| formula | symmetry | theory | result |
|---|---|---|---|
| Al4CrO5(OH)5 | Pnma | r²SCAN+rVV10 | density ρ 3.62 g cm⁻³; ΔE vs. competing phases 6 meV/atom; cohesive energy 5.38 eV/atom |
| potassium silver carbonate | P-6 | HSE06+D3 | calculated bandgap 3.70 eV |